DFT results

1. dehydrated surface of amorphous SiO2 bearing strained, exposed Si centers and 1.4 free OH groups per square nanometer, reaction Mo(CO)6 → Mo(CO)5* + CO, supercell area 1.45 nm², p_gas = 10 Pa: transition-state theory on optB88-vdW//r²SCAN+rVV10 (remark: r2SCAN+rVV10 missed its lab check on sticking probabilities; one patch of a glass that a learned potential made; the slab has a lower form) log10 of the net rate per site in s⁻¹ at 150 °C, for this reaction in the absence of competing ones -5.7, log10 of the net rate per site in s⁻¹ at 250 °C, for this reaction in the absence of competing ones -4.6, log10 of the net rate per site in s⁻¹ at 350 °C, for this reaction in the absence of competing ones -3.8, log10 of the net rate per site in s⁻¹ at 450 °C, for this reaction in the absence of competing ones -3.2
2. amorphous Si3N4 with 4.3 NH2 and 4.3 NH per nm², reaction N-H* + SiMe2(nOct)(NMe2) → N-SiMe2(nOct)* + HNMe2 (SiMe2(nOct)(NMe2) = (dimethylamino)dimethyl(octyl)silane), 2.33 nm² cell, gas at 10 Pa: transition-state theory on HSE06-D3(BJ)//r²SCAN+rVV10 (remark: r2SCAN+rVV10 missed its lab check on sticking probabilities; its edge-sharing tetrahedra may be unusually reactive; one patch of a glass that a learned potential made; the slab has a lower form) log10 of the net rate per site in s⁻¹ at 150 °C, for this reaction in the absence of competing ones -9.6, log10 of the net rate per site in s⁻¹ at 250 °C, for this reaction in the absence of competing ones -8.8, log10 of the net rate per site in s⁻¹ at 350 °C, for this reaction in the absence of competing ones -8.1, log10 of the net rate per site in s⁻¹ at 450 °C, for this reaction in the absence of competing ones -7.7
3. Ru(0001) (clean surface), reaction CoCp(CO)2 → C7H4CoO2* + H* (by C-H scission; CoCp(CO)2 = dicarbonyl(cyclopentadienyl)cobalt) at a full inhibitor layer of bis(dimethylamino)dimethylsilane (bound by SiMe2(NMe2)2 → SiC6H17N2* + ½ H2; 1.9 per nm²), supercell area 1.57 nm², p_gas = 10 Pa: transition-state theory on optB88-vdW//r²SCAN+rVV10 (remark: not checked against measurements; an unconfirmed saddle; no path to this product was searched; the inhibitors move aside, over an unknown barrier; with estimated vibrations) log10 of the net rate per site in s⁻¹ at 150 °C, for this reaction in the absence of competing ones -11.2, log10 of the net rate per site in s⁻¹ at 250 °C, for this reaction in the absence of competing ones -9.4, log10 of the net rate per site in s⁻¹ at 350 °C, for this reaction in the absence of competing ones -8.1
4. Cu(111) (clean surface), reaction C6H6 → C6H5* + H* (by C-H scission), supercell area 0.88 nm², p_gas = 10 Pa: transition-state theory on optB88-vdW//r²SCAN+rVV10 (remark: r2SCAN+rVV10 missed its lab check on sticking probabilities; assumes that the H is carried off) log10 of the net rate per site in s⁻¹ at 150 °C, for this reaction in the absence of competing ones -10.9, log10 of the net rate per site in s⁻¹ at 250 °C, for this reaction in the absence of competing ones -8.5, log10 of the net rate per site in s⁻¹ at 350 °C, for this reaction in the absence of competing ones -6.8, log10 of the net rate per site in s⁻¹ at 450 °C, for this reaction in the absence of competing ones -5.5
5. a-HfO2 slab with 6.7 surface OH per nm², reaction O-H* + WCl5 → O-WCl4* + HCl, supercell area 1.19 nm², p_gas = 10 Pa: transition-state theory on HSE06-D3(BJ)//r²SCAN+rVV10 (remark: r2SCAN+rVV10 missed its lab check on sticking probabilities; a higher saddle may lie on the way; includes a rearrangement of the surface; one patch of a glass that a learned potential made; other bonds change too; the saddle may be that of another motion; with estimated vibrations) log10 of the net rate per site in s⁻¹ at 150 °C, for this reaction in the absence of competing ones 2.4, log10 of the net rate per site in s⁻¹ at 250 °C, for this reaction in the absence of competing ones 4.0, log10 of the net rate per site in s⁻¹ at 350 °C, for this reaction in the absence of competing ones 4.0, log10 of the net rate per site in s⁻¹ at 450 °C, for this reaction in the absence of competing ones 4.0
6. W(110) (clean surface), reaction [C8H20NSi]* + HfCl4 → Cl* + [C8H20NSi]HfCl3* at a full inhibitor layer of butyl(dimethylamino)dimethylsilane (bound by SiMe2(nBu)(NMe2) → SiC8H20N* + ½ H2; 2.0 per nm²), less one molecule per cell,, supercell area 1.48 nm², p_gas = 10 Pa: transition-state theory on optB88-vdW//r²SCAN+rVV10 (remark: not checked against measurements; from a constrained structure, not a true saddle; the product can fall back, so it assumes a further step that takes 1 s; with estimated vibrations) log10 of the net rate per site in s⁻¹ at 150 °C, for this reaction in the absence of competing ones -17.1, log10 of the net rate per site in s⁻¹ at 250 °C, for this reaction in the absence of competing ones -16.5, log10 of the net rate per site in s⁻¹ at 350 °C, for this reaction in the absence of competing ones -16.0
7. Mo(110) (clean surface), reaction [C4H7O]* + MoOCl4 → Cl* + [C4H7O]MoOCl3* at a full inhibitor layer of butanal (bound by butanal → C4H7O* + ½ H2; 5.9 per nm²), supercell area 1.54 nm², p_gas = 10 Pa: transition-state theory on optB88-vdW//r²SCAN+rVV10 (remark: not checked against measurements; each molecule is taken to wait as the bound ion; no saddle was found; the adsorbed precursor is ionized, so this holds only at about one per cell; the product can fall back, so it assumes a further step that takes 1 s; the products lie above the transition state; with estimated vibrations) log10 of the net rate per site in s⁻¹ at 250 °C, for this reaction in the absence of competing ones -21.8, log10 of the net rate per site in s⁻¹ at 400 °C, for this reaction in the absence of competing ones -17.2, log10 of the net rate per site in s⁻¹ at 550 °C, for this reaction in the absence of competing ones -15.9
8. a-Al2O3 slab with 7.2 surface OH per nm², reaction [C2H3O2]* + Mo(MeCp)(CO)2(NO) → [C2H3O2]Mo(MeCp)(CO)(NO)* + CO (Mo(MeCp)(CO)2(NO) = dicarbonyl(methylcyclopentadienyl)(nitrosyl)molybdenum) at a full inhibitor layer of acetic acid (bound by AcOH + OH* → C2H3O2* + H2O; 5.4 per nm²), less one molecule per cell,, supercell area 1.11 nm², p_gas = 10 Pa: transition-state theory on rev-vdW-DF2//r²SCAN+rVV10 (remark: not checked against measurements; an unconfirmed saddle; one patch of a glass that a learned potential made; the reference layer relaxed to a lower form; the slab has a lower form; with estimated vibrations) log10 of the net rate per site in s⁻¹ at 150 °C, for this reaction in the absence of competing ones -14.9, log10 of the net rate per site in s⁻¹ at 250 °C, for this reaction in the absence of competing ones -12.3, log10 of the net rate per site in s⁻¹ at 350 °C, for this reaction in the absence of competing ones -10.5